Calculated properties

| formula | space group | theory | result | observed |
|---|---|---|---|---|
| K$_{2}$NaHTe | P4/mmm | r2SCAN+rVV10 | m$_{e}$* in the ab plane 0.41 m_e; m$_{e}$*[001] 0.50 m_e | - |
| Pb2NpTeO8 | P21/c | r2SCAN | effective mass of electrons at an angle of 8° to the crystallographic c axis 4.7 m_e; m$_{e}$* along b 4.8 m_e; electron mass in a direction 8° away from the perpendicular to the b–c plane 40 m_e | - |
| Cs$_{2}$Sr(TeO$_{3}$)$_{2}$ | R$\bar{3}$m | r2SCAN | m$_{e}$* in the ab plane 1.4 m_e; m$_{e}$*[001] 6.2 m_e | - |
| MgMo$_{3}$S$_{4}$ | P$\bar{1}$ | r2SCAN | electron effective mass in a direction tilted 12 degrees from the a axis 0.71 m_e; electron m* at 15° relative to [01$\bar{1}$] 0.79 m_e; electron m* at 23° relative to [011] 1.8 m_e | - |
| ordered Ba$_{2}$AsI$_{0.5}$Br$_{0.5}$ | P2/m | r2SCAN+rVV10 | effective mass of electrons at an angle of 5° to the crystallographic c axis 0.46 m_e; conduction-band effective mass normal to that direction 0.47 m_e | - |
| B | Pnnm | r2SCAN | m$_{e}$*[001] 0.25 m_e; m$_{e}$* along b 1.1 m_e; electron effective mass along the a axis 1.3 m_e | B (β-rhombohedral, R-3m): electron mass 4.5 m_e |
| Na$_{3}$BaAs$_{2}$ | Immm | r2SCAN+rVV10 | m$_{e}$*[001] 0.34 m_e; m$_{e}$* along b 0.74 m_e; electron effective mass along the a axis 1.3 m_e | - |
| K$_{2}$LiBO$_{3}$ | C2 | r2SCAN | electron mass in a direction 30° away from the perpendicular to the b–c plane 0.46 m_e; m$_{e}$* along b 0.57 m_e; effective mass of electrons at an angle of 30° to the crystallographic c axis 0.62 m_e | - |